a Ga dangling bond (backed by three N) with added F near the interface of Si3N4 on the polar faces of GaN, 0.6 Å into the GaN from interface 1, the Ga face, (0001), of GaN against Si3N4
functional: DFT-r2SCAN
remark: one site in one model; the site was built around H, so may be tight; a lower structure may be missing; the passivant also bonds to other atoms; not checked against measurements
ΔE_rxn for passivation at EF = (EC + EV)/2 of GaN (molecular F2 reservoir, negative = exothermic): -4.69 eV
ΔE_pass for HF → 1/2 H2 passivation (exothermic < 0), EF at midgap of GaN: -1.88 eV

•In≡P2O dangling bond with an added F, near the HfO2/InP(001) interface with In termination, bottom cation-terminated (001) InP/HfO2 interface #2, site 1.0 Å into InP
functional: DFT-r2SCAN
remark: one site in one model; the site was built around H, so may be tight; a lower structure may be missing; not checked against measurements
ΔE_rxn for passivation at EF = (EC + EV)/2 of InP (molecular F2 reservoir, negative = exothermic): -3.30 eV
ΔE_pass for HF → 1/2 H2 passivation (exothermic < 0), EF at midgap of InP: -0.48 eV

an O vacancy with added F near the interface of amorphous HfO2 on amorphous InGaZnO4, 2.0 Å into the amorphous InGaZnO4 from interface 2
functional: HISS
remark: one site in one model; a nearby site is lower; a lower state of another sort isn't counted; a lower structure may be missing; not checked against measurements
reaction energy for defect passivation using F2 molecules as source or sink of atoms, Fermi level at the middle of the amorphous InGaZnO4 band gap (exothermic negative): -2.64 eV
E_reaction (passivation by HF, −1/2 H2) at EF = E_midgap of a-InGaZnO4, negative for exothermic: 0.40 eV

regular As–As bond with 2 extra F near the interface of As-terminated In0.5Ga0.5As(001) capped by Al2O3, 1.2 Å inside In0.5Ga0.5As from interface 2, where its bottom As-terminated (001) surface meets Al2O3
functional: DFT-r2SCAN
remark: one site in one model; a lower state of another sort isn't counted; the passivant doesn't stay bonded at the defect; includes a wider rearrangement of the stack; not checked against measurements
ΔE_rxn for passivation at EF = (EC + EV)/2 of In0.5Ga0.5As (molecular F2 reservoir, negative = exothermic): -7.85 eV
passivation reaction energy (negative if exothermic) from 2 HF, releasing H2 (Fermi level at mid-gap of In0.5Ga0.5As): -2.22 eV

F-decorated N vacancy near the interface of Al0.25Ga0.75N grown pseudomorphically on GaN(0001), 1.6 Å into the Al0.25Ga0.75N from interface 2, the N face, (000-1), of GaN against Al0.25Ga0.75N
functional: HISS
remark: one site in one model; not checked against measurements
ΔE_rxn for passivation at EF = (EC + EV)/2 of GaN (molecular F2 reservoir, negative = exothermic): -5.03 eV
ΔE_pass for HF → 1/2 H2 passivation (exothermic < 0), EF at midgap of GaN: -1.99 eV

oxygen-vacancy–fluorine complex near the interface of an amorphous HfO2 film on amorphous SiO2, 5.5 Å into the a-SiO2 from interface 1
functional: HISS
remark: one site in one model; not checked against measurements
reaction energy for defect passivation using F2 molecules as source or sink of atoms, Fermi level at the middle of the amorphous HfO2 band gap (exothermic negative): -4.00 eV
E_reaction (passivation by HF, −1/2 H2) at EF = E_midgap of a-HfO2, negative for exothermic: -0.96 eV

V_O–F complex near the a-Al2O3/β-Ga2O3(-201) interface, site 3.3 Å deep in the β-Ga2O3 layer from interface 1
functional: HISS
remark: one site in one model; not checked against measurements
passivation reaction energy (negative if exothermic) exchanging atoms with F2 molecules (Fermi level at mid-gap of β-Ga2O3): -4.64 eV
passivation reaction energy (negative if exothermic) from HF, releasing 1/2 H2 (Fermi level at mid-gap of β-Ga2O3): -1.60 eV

an O vacancy with added F near the interface of amorphous La2O3 on amorphous SiO2, 3.1 Å into the amorphous La2O3 from interface 1
functional: HISS
remark: one site in one model; a lower structure may be missing; not checked against measurements
reaction energy for defect passivation using F2 molecules as source or sink of atoms, Fermi level at the middle of the amorphous La2O3 band gap (exothermic negative): -4.90 eV
E_reaction (passivation by HF, −1/2 H2) at EF = E_midgap of a-La2O3, negative for exothermic: -1.86 eV

an N vacancy with added F near the interface of Al2O3 on Al0.25Ga0.75N(0001), 4.0 Å into the Al0.25Ga0.75N from interface 1, the Ga face, (0001), of Al0.25Ga0.75N against Al2O3
functional: HISS
remark: one site in one model; not checked against measurements
ΔE_rxn for passivation at EF = (EC + EV)/2 of Al0.25Ga0.75N (molecular F2 reservoir, negative = exothermic): -5.23 eV
ΔE_pass for HF → 1/2 H2 passivation (exothermic < 0), EF at midgap of Al0.25Ga0.75N: -2.19 eV

normal Si–Si bond plus 2 extra F atoms near the interface of SiO2 with Si0.5Ge0.5(001) pseudomorphically strained to Si, distance from interface 1 into the Si0.5Ge0.5: 1.6 Å
functional: DFT-r2SCAN
remark: one site in one model; its depth differs with its charge; not checked against measurements
ΔE_rxn for passivation at EF = (EC + EV)/2 of Si0.5Ge0.5 (molecular F2 reservoir, negative = exothermic): -8.10 eV
passivation reaction energy (negative if exothermic) from 2 HF, releasing H2 (Fermi level at mid-gap of Si0.5Ge0.5): -2.46 eV

normal Si–Si bond plus 2 extra F atoms near the interface of SiO2 with Si0.75Ge0.25(001) pseudomorphically strained to Si, distance from interface 1 into the Si0.75Ge0.25: 1.6 Å
functional: DFT-r2SCAN
remark: one site in one model; its depth differs with its charge; not checked against measurements
ΔE_rxn for passivation at EF = (EC + EV)/2 of Si0.75Ge0.25 (molecular F2 reservoir, negative = exothermic): -8.03 eV
passivation reaction energy (negative if exothermic) from 2 HF, releasing H2 (Fermi level at mid-gap of Si0.75Ge0.25): -2.39 eV

an O vacancy with added F near the interface of SiO2 on Si(001) (model 3), 0.3 Å into the Si from interface 1
functional: HISS
remark: one site in one model; not checked against measurements
passivation reaction energy referenced to molecular F2 (EF at Si mid-gap, negative = exothermic): -4.22 eV
energy of passivation by HF with elimination of 1/2 H2 (EF midway between the Si VBM and CBM, negative if exothermic): -1.18 eV

V_O carrying 2 extra F atoms near the Al2O3/Si(001) heterointerface, interface 1 (upper Si(001) against Al2O3) + 0.2 Å into a-Al2O3
functional: DFT-r2SCAN
remark: one site in one model; not checked against measurements
passivation reaction energy referenced to molecular F2 (EF at Si mid-gap, negative = exothermic): -8.19 eV
passivation reaction energy (negative if exothermic) from 2 HF, releasing H2 (Fermi level at mid-gap of Si): -2.56 eV

an O vacancy with added 2 F near the interface of orthorhombic Hf0.5Zr0.5O2(100) on amorphous SiO2, 5.7 Å into the amorphous SiO2 from interface 1
functional: HISS
remark: one site in one model; includes a wider rearrangement of the stack; not checked against measurements
passivation energy ΔE_pass relative to gas-phase F2 (negative = exothermic), EF at midgap of orthorhombic Hf0.5Zr0.5O2: -9.16 eV
passivation reaction energy (negative if exothermic) from 2 HF, releasing H2 (Fermi level at mid-gap of orthorhombic Hf0.5Zr0.5O2): -3.08 eV